DFT results

DFT-LDA predicts that the (110) facet of tetragonal Y2Sc2InN5 in I4/mmm, tetragonal (4.7 Å thick film) has an ionization energy of 3.67 eV.
r2SCAN meta-GGA predicts that a slab cut parallel to the (0001) plane of Ba3GaN3 (thickness ≈ 8 Å, indices referred to the ordered cell, In substituted for the outermost Ga) has an ionization energy of 3.10 eV.
HSE06 hybrid DFT gives the (110) facet of tetragonal CuTlSe2 in I-42d, tetragonal (8.3 Å thick film) an ionization energy of 5.40 eV.
r2SCAN meta-GGA predicts that the (110) facet of orthorhombic LaSO in Cmce, orthorhombic (13.4 Å thick film) has an ionization energy of 3.70 eV.
DFT (PBE) gives the (001) facet of monoclinic NaBiO2 in C2/c, monoclinic (4.8 Å thick film) an ionization energy of 4.76 eV.
DFT (PBEsol) gives the (110) facet of chalcopyrite CdSnP2 in I-42d, tetragonal (6.3 Å thick film) an ionization energy of 5.27 eV.
PBE+D3(BJ) gives a sheet of BiSb3Te6 in Cm (3 layers) an ionization energy of 4.64 eV.
HSE06@PBE predicts that the (010) facet of orthorhombic AgTlTe in Pnma, orthorhombic (7.3 Å thick film) has an ionization energy of 5.07 eV.
r2SCAN+D3(BJ) gives a slab cut parallel to the (101) plane of Bi2O2Te (thickness ≈ 8 Å, indices referred to the ordered cell, Sb substituted for the outermost Bi) an ionization energy of 4.99 eV.
DFT-LDA predicts that a 2D sheet of monoclinic GePtS2Se2 in P2/m, monoclinic (2 layers thick) has an ionization energy of 5.92 eV.
DFT-LDA gives the (11-20) facet of rhombohedral ordered Sn0.25Si0.25Ge0.5 in R3m, rhombohedral (8.2 Å layer with hydrogen surface passivation) an ionization energy of 4.66 eV.
revPBE predicts that a neutral Se-on-S antisite (site 3 of 3) in a sheet of W2S3Se (36-atom cell) (remark: doubtful) has an ionization energy of 5.15 eV.
rSCAN predicts that the (010) facet of orthorhombic HfSiO4 in Cmmm, orthorhombic (16.4 Å thick film) has an ionization energy of 7.38 eV.
DFT (PBEsol) gives the (11-20) facet of trigonal InGaNAs in P3m1, trigonal (3.8 Å thick film) an ionization energy of 5.37 eV.
rVV10 predicts that a 2D sheet of orthorhombic CdSn5O6 in Pmm2, orthorhombic (2 layers thick) (remark: doubtful) has an ionization energy of 4.05 eV.
HSE03 gives the (001) facet of monoclinic AlTaO4 in C2/m, monoclinic (18.4 Å thick film) an ionization energy of 7.78 eV.